* YFeGe (space group I4/mmm), (100) surface, 8.0 Å film: DFT (r2SCAN) density of states within about 0.2 eV of the Fermi level 0.696 states/eV per atom, spin polarisation near the Fermi level -10.08 %, largest spin moment on one atom 2.325 μB
* MgPd2Ga (space group P4/mmm): DFT (PBEsol) density of states within about 0.4 eV of the Fermi level 0.407 states/eV per atom
* Si3As4 (space group #215), P_As center, 1 in every 16 substituted: DFT (PBEsol) substitution energy -0.17 eV
* Mg2Y3Ag (space group #123), (110) face, 5.2 Å slab: DFT (r2SCAN) surface energy 1.05 J/m²
* Ta2Mo (space group #129), (001) face, 9.8 Å slab: DFT (PBEsol) calculated band gap 0.00 eV
* Ti4GaC2S (space group P-6m2): DFT (LDA) density of states within about 0.2 eV of the Fermi level 0.293 states/eV per atom
* MoPd3 (space group #166), (10-10) face, 7.9 Å slab: DFT (r2SCAN) density of states within about 0.2 eV of the Fermi level 0.990 states/eV per atom
* SrInAlGe2 (space group P3m1), (11-20) surface, 8.7 Å film: DFT (r2SCAN) mean distance to the nearest neighbour 2.707 Å, distance between the film's outermost nuclei 7.232 Å, shortest distance between two atoms 2.522 Å
* RbCo2Se2 (space group I4/mmm): DFT (PBEsol) net moment 0.34 μB per atom
* EuRh$_3$B (space group R-3m), Sc atom occupying a Eu lattice site, 1 in 7: DFT (PBEsol) lattice constant a 5.890 Å, lattice constant c 7.217 Å, mean distance from the doped site to its 12 nearest neighbours 2.868 Å, change in volume per atom -1.007 %
* Nb3CrAl2C2 (space group #156): DFT (r2SCAN) lowest optical phonon at the zone centre (negative if imaginary) 89.31 cm⁻¹
* NbW2SnS8 (space group #156): mBEEF density of states within about 0.4 eV of the Fermi level 0.228 states/eV per atom
* HfTa4Si3 (space group #140), (100) face, 10.0 Å slab: PET-OMat-S (machine-learned potential) surface energy 2.39 J/m²
* Al6Ge5 (space group #167), Sn_Ge center (6-fold site), 1 in every 20 substituted: DFT (PBEsol) substitution energy 0.36 eV
* LaCoGeN (space group P4/nmm), (100) surface, 3.8 Å film: DFT (r2SCAN) mean distance to the nearest neighbour 2.145 Å, distance between the film's outermost nuclei 2.522 Å, shortest distance between two atoms 1.958 Å
* Hf4RuRh3 (space group #139): DFT (LDA) density of states within about 0.2 eV of the Fermi level 0.819 states/eV per atom
* manganese disilicide (MnSi2) (space group #139), (001) face, 3.7 Å slab: DFT (r2SCAN) density of states within about 0.2 eV of the Fermi level 0.324 states/eV per atom, spin polarisation near the Fermi level -19.69 %, largest spin moment on one atom 3.097 μB, orbital moment of the most magnetic element 0.018 μB
* WMnFeAl (space group F-43m), (110) surface, 4.1 Å film: hybrid DFT (HSE06) density of states within about 0.2 eV of the Fermi level 0.343 states/eV per atom, spin polarisation near the Fermi level -66.12 %, largest spin moment on one atom 3.529 μB
* Fe5Co4Ge (space group C2/m), (100) surface, 11.5 Å film: DFT (r2SCAN) work function 4.31 eV
* tin ditelluride (SnTe2) (space group #186): HSE12 density of states within about 0.4 eV of the Fermi level 0.255 states/eV per atom
* FrCu3S2 (space group #164), Ag_Cu center, 1 in every 18 substituted: EV93 calculated widest gap near the Fermi level 1.944 eV, calculated gap between filled and empty levels 1.944 eV
* Ga2AlN2As (space group #156): MVS density of states within about 0.4 eV of the Fermi level 0.085 states/eV per atom
* Mn4FePtNi4, thin film exposing the (110) face, thickness t ≈ 9 Å (ordered-cell indices), Pd substitution at the outermost Mn sites: DFT (r2SCAN) work function 4.46 eV
* Hf3Ti4N7 (space group #166), C_N center (site 1 of 4), x_C = 4.76%: optPBE-vdW density of states within about 0.4 eV of the Fermi level 0.369 states/eV per atom
* InAl3N2As2 (space group #156), (11-20) face, 5.5 Å slab: DFT (LDA) (remark: doubtful: it includes the strain energy of another functional's geometry) surface energy 0.80 J/m²
* HfZr2SiC4 (space group #156): DFT (PBEsol) onset of strong absorption (10 per μm) 1.196 eV, reflectance at 589 nm 39.45 %, refractive index at 589 nm 3.689, extinction coefficient at 589 nm 1.544, refractive index at 193 nm 1.804, extinction coefficient at 193 nm 2.312
* HfCoAl2 (space group #123): HSE12s density of states within about 0.4 eV of the Fermi level 0.346 states/eV per atom, spin polarisation near the Fermi level -8.87 %, largest spin moment on one atom 1.890 μB
* CaLa2O4 (space group #227), N_O center, 1 in every 32 substituted: WC net spin moment of the cell 1 μB, largest spin moment on one atom 0.805 μB
* Sr3Au2Sn (space group #123), (101) face, 14.4 Å slab: DFT (PBEsol) work function 3.18 eV
* Zr5Cu3 (space group P4/mmm): DFT (r2SCAN) lattice constant a 3.209 Å, lattice constant c 14.59 Å
* Cd3ZnSe2Te2 (space group #6), S_Se center (next to 3 Cd and 1 Zn), 1 in every 8 substituted: DFT (PBEsol) substitution energy -0.09 eV
* BaSrCdAs2 (space group #36), (010) face, 8.7 Å slab: MS-PBEl electron affinity 1.59 eV